DFT results

We ran scalar-relativistic CCSD(T) on an isolated pair of neutral O and As atoms (lowest electronic state found, relative to the separate atoms) (remark: not checked against measurements) and found that its interaction energy ΔE$_{int}$ at 0.15 Å is 8897.8 eV, its interaction energy ΔE$_{int}$ at 0.2 Å is 5085.5 eV, its interaction energy ΔE$_{int}$ at 0.25 Å is 3240.0 eV, its interaction energy ΔE$_{int}$ at 0.3 Å is 2183.4 eV, its interaction energy ΔE$_{int}$ at 0.35 Å is 1479.2 eV and its interaction energy ΔE$_{int}$ at 0.4 Å is 1027.5 eV.

We ran RPBE//r2SCAN+rVV10 on the reaction Al(OCH3)2* + F* → Al vacancy + AlF(OCH3)2(g) at a top Al atom (originally bonded to 3 O and 3 F) on fluorinated α-Al2O3(0001), with 15.3 F per nm² (1.37 nm² cell) (remark: not checked against measurements; a state may be metastable) and found that its desorption energy (E$_{des}$) of the etch product is 2.31 eV.

When CaHfO$_{3}$ perovskite ((110) film at 0% biaxial strain, space group P-1, pseudocubic axes a ≤ b) is calculated with LDA (remark: not checked against measurements), the unit cell parameter a is 3.930 Å, the b-axis lattice constant is 3.944 Å, the cell length c is 3.938 Å, the unit-cell volume per formula unit (V/Z) is 61.02 Å3, the average cation–anion–cation bond angle between linked octahedra is 145.0 ° and the largest absolute difference between a cell angle and 90° is 1.0 °.

We ran DD-PBE0 on HSE06 geometries on Si$_{i}$ in 4H-silicon carbide in P6$_{3}$mc, #186 (4H polytype, charge -1, spin 1/2, about C1 symmetry, nucleus: Si with 4 C at 1.82 to 1.91 Å and 1 Si at 2.48 Å, 2.48 Å from the atom with the most spin) (remark: this charge is never the stable one) and found that its local spin population from Voronoi analysis is 0.036 electrons.

We ran r2SCAN + Boltzmann transport with a constant mean free path on Sc5 Si3 in P6$_{3}$/mcm, #193 (r2SCAN structure) (remark: this method missed its lab check) and found that its n$_{H}$(295 K) from the magnitude of the mean Hall coefficient is 1.00 ×10²² cm⁻³ and its Hall mobility per nm of mean free path at 295 K is 1.97 cm²/(V s).

When the reaction [C2H2N3]* + MoO2Cl2 → Cl* + [C2H2N3]MoO2Cl at a full inhibitor layer of 1,2,4-triazole (bound by triazole + NH2* → C2H2N3* + NH3; 3.4 per nm²), less one molecule per cell, on amorphous Si$_{3}$N$_{4}$ surface with 4.3 NH$_{2}$ nm⁻² and 4.3 NH nm⁻² (1.16 nm² cell, gas at 10 Pa) is calculated with transition-state theory on ωB97M-V//r2SCAN+rVV10 (remark: not checked against measurements; its edge-sharing tetrahedra may be unusually reactive; one patch of a glass that a learned potential made; the slab has a lower form; with estimated vibrations), the log10(r$_{net}$ / s⁻¹) per site at 250 °C, competing reactions neglected is -15.6, the log10(r$_{net}$ / s⁻¹) per site at 400 °C, competing reactions neglected is -11.3 and the log10(r$_{net}$ / s⁻¹) per site at 550 °C, competing reactions neglected is -9.4.

When Ga on Be's site in wurtzite BeO in P63mc (charge +1, no free-carrier scattering, 1e20 defects/cm³) is calculated with PBEsol (partly with r2SCAN force constants) + T-matrix and Boltzmann transport (remark: the same calculation in r2SCAN missed its lab check on dopants that give free carriers; the defect's scattering is probably a little low), the lattice thermal conductivity perpendicular to the c axis at 300 K is 178 W/mK and the phonon thermal conductivity parallel to the c-axis at T = 300 K is 188 W/mK.

We ran r2SCAN+rVV10 on ZrO$_{2}$:Sr (Pca2₁, 3.12% cation-site substitution, 1.56% of O sites vacant for charge balance) ((111) film at +3% biaxial strain, one quasi-random Zr31SrO63 cell) (remark: not checked against measurements) and found that its one third of the trace of the static dielectric tensor at fixed strain is 33.4, its low-frequency dielectric constant along the growth direction at constant strain is 35.9, its tr(ε$_{∞}$)/3 is 4.97, its long-axis (a) static dielectric constant, strain-clamped is 23.7, its clamped static relative permittivity along b is 33.1 and its ε$_{c}$ at fixed strain (static, polar axis) is 43.4.

When SiMe2(NMe2)2 adsorbed on bare α-quartz SiO2(0001), closed by siloxane bridges (coverage 0.70 per nm², intact) is calculated with r2SCAN+rVV10, the Q$_{Bader}$(adsorbate), net is 0.02 e and the ΔE$_{vac}$ on adsorption is -0.12 eV.

When the Σ27 (115)[1-10] symmetric tilt grain boundary in rock-salt MgO is calculated with HSE06 (remark: not checked against measurements), the ideal work of separation is 1.28 J/m^2.

We ran r2SCAN-D4//ωB97X-D3(BJ) on the gas-phase ion-pair formation e⁻ + IrMeF2 → IrF2⁻ + CH3⁺ + e⁻ (remark: not checked against measurements) and found that its thermodynamic threshold (T = 0 K) is 10.14 eV.

We ran ωB97M-V/SMD//B3LYP-D4 on the first intermediate in the aqueous cleavage of the Si-H bond of Si(SiH3)(NH2)(OH)-H (a cluster model of silicon with nitrogen) by F⁻ (3 further explicit waters, etchant at 1 mol/L, associative path; at this point: adduct) and found that its Si–H(leaving group) Wiberg bond index is 0.86, its IAO partial charge of the central Si is 1.21 e, its net atomic charge of the leaving H from IAO population analysis is -0.22 e and its Wiberg bond index of the newly formed Si–F bond is 0.37.